gas-phase dissociative electron attachment e⁻ + SiCl2(NEtMe) → SiCl2⁻ + NEtMe | CCSD(T)//ωB97X-D3(BJ) (remark: not checked against measurements) | thermochemical threshold energy at 0 K 1.12 eV
electron-attachment-induced CO loss from gas-phase Fe(CO)₂(NO) giving Fe(CO)(NO)⁻ | ωB97M-V//ωB97X-D3(BJ) (remark: not checked against measurements; spin-contaminated) | thermochemical threshold energy at 0 K -0.13 eV
H-loss channel forming TaHCl₃⁻ in DEA to gaseous TaH₂Cl₃ | PBE0-D3(BJ)//ωB97X-D3(BJ) (remark: not checked against measurements) | thermochemical threshold energy at 0 K 0.86 eV
gas-phase dissociative electron attachment e⁻ + Me2NNH2 → (CH3)2NNH⁻ + H, parent molecule: 1,1-dimethylhydrazine | ωB97M-V//ωB97X-D3(BJ) (remark: not checked against measurements) | thermochemical threshold energy at 0 K 3.42 eV
e + SO₂ → O + SO+ + 2e (dissociative ionization, gas phase) | r²SCAN-D4//ωB97X-D3(BJ) (remark: not checked against measurements) | thermochemical threshold energy at 0 K 15.99 eV
gas-phase dissociative electron attachment e⁻ + allyl → CH2CHCH⁻ + H, parent molecule: allyl radical | ωB97M-V//ωB97X-D3(BJ) (remark: not checked against measurements) | thermochemical threshold energy at 0 K 3.80 eV
gas-phase dissociative ionization e⁻ + GeMeCl → GeMe + Cl⁺ + 2 e⁻ | PBE0-D3(BJ)//ωB97X-D3(BJ) (remark: not checked against measurements) | thermochemical threshold energy at 0 K 17.13 eV
the gas-phase dissociative electron attachment e⁻ + MoF4Cl2 → MoF3Cl2 + F⁻ | ωB97M-V//ωB97X-D3(BJ) (remark: not checked against measurements) | thermochemical threshold energy at 0 K -0.33 eV
gas-phase dissociative ionization e⁻ + Mg(NH2)(OiPr) → Mg(NH2)⁺ + OiPr + 2 e⁻ | PBE0-D3(BJ)//ωB97X-D3(BJ) (remark: not checked against measurements) | thermochemical threshold energy at 0 K 11.09 eV
gas-phase dissociative electron attachment e⁻ + CrO2HEt → CrO2H⁻ + C2H5 | ωB97M-V//ωB97X-D3(BJ) (remark: not checked against measurements; unsure, as CCSD(T) disagrees; the double hybrid and the other functionals disagree) | thermochemical threshold energy at 0 K -0.99 eV
electron-induced cleavage of a free Co(CO)₂(NO)(NH₃) molecule into neutral Co(CO)₂(NH₃), the NO⁺ fragment ion and 2 outgoing electrons | B2GP-PLYP-D3(BJ)//ωB97X-D3(BJ) (remark: not checked against measurements; spin-contaminated) | thermochemical threshold energy at 0 K 11.46 eV
gas-phase EI fragmentation CF₃CF=CHF + e⁻ → [F]⁺ + CHFCFCF₂ + 2e⁻, parent molecule: (Z)-1,2,3,3,3-pentafluoropropene | PBE0-D3(BJ)//ωB97X-D3(BJ) | thermochemical threshold energy at 0 K 22.23 eV
I-loss channel forming InCl₂⁻ in DEA to gaseous InCl₂I | ωB97M-V//ωB97X-D3(BJ) (remark: not checked against measurements) | thermochemical threshold energy at 0 K -0.75 eV
the gas-phase dissociative ionization e⁻ + Me2C=CH2 → CH3CCH2⁺ + CH3 + 2 e⁻, parent molecule: isobutene | r²SCAN-D4//ωB97X-D3(BJ) | thermochemical threshold energy at 0 K 11.35 eV
gas-phase dissociative electron attachment e⁻ + PdCpF → PdCp + F⁻ | PBE0-D3(BJ)//ωB97X-D3(BJ) (remark: not checked against measurements; a ground state's spin is unsure; a structure keeps a stray imaginary mode) | thermochemical threshold energy at 0 K 0.50 eV
gas-phase ion-pair formation e⁻ + Co(CO)(NO)(CNMe) → Co(CO)(NO)⁺ + CNMe⁻ (as loosely held pieces) + e⁻, CNMe: methyl isocyanide | ωB97M-V//ωB97X-D3(BJ) (remark: not checked against measurements; spin-contaminated) | thermochemical threshold energy at 0 K 8.89 eV
electron-induced cleavage of a free CH₃CCl₃ molecule into neutral CCl₃, the CH₃⁺ fragment ion and 2 outgoing electrons, parent molecule: 1,1,1-trichloroethane | PBE0-D3(BJ)//ωB97X-D3(BJ) | thermochemical threshold energy at 0 K 13.47 eV
the gas-phase dissociative ionization e⁻ + SiF2(NCO) → SiF(NCO)⁺ + F + 2 e⁻ | PBE0-D3(BJ)//ωB97X-D3(BJ) (remark: not checked against measurements) | thermochemical threshold energy at 0 K 14.32 eV
electron-impact ion-pair formation from gas-phase ZnCl₂(NH₃) producing ZnCl₂⁻ and NH₃⁺ | B2GP-PLYP-D3(BJ)//ωB97X-D3(BJ) (remark: not checked against measurements) | thermochemical threshold energy at 0 K 9.82 eV
gas-phase ion-pair formation e⁻ + PCl2(NEt2) → PCl(NEt2)⁺ + Cl⁻ + e⁻ | B2GP-PLYP-D3(BJ)//ωB97X-D3(BJ) (remark: not checked against measurements) | thermochemical threshold energy at 0 K 6.29 eV
gas-phase ion-pair formation e⁻ + Me2SO → CH3S(O)CH2⁺ (rearranged) + H⁻ + e⁻, parent molecule: dimethyl sulfoxide | ωB97M-V//ωB97X-D3(BJ) (remark: not checked against measurements) | thermochemical threshold energy at 0 K 10.73 eV
Se(NH₂) + H⁺ + 2e⁻ channel in the electron ionization of gas-phase SeH(NH₂) | r²SCAN-D4//ωB97X-D3(BJ) (remark: not checked against measurements) | thermochemical threshold energy at 0 K 16.33 eV
gas-phase dissociative ionization e⁻ + MgH(OMe) → MgH⁺ + OCH3 + 2 e⁻ | PBE0-D3(BJ)//ωB97X-D3(BJ) (remark: not checked against measurements) | thermochemical threshold energy at 0 K 10.92 eV
CHClCH + H⁺ + 2e⁻ channel in the electron ionization of gas-phase C₂H₃Cl, parent molecule: chloroethylene | PBE0-D3(BJ)//ωB97X-D3(BJ) | thermochemical threshold energy at 0 K 18.27 eV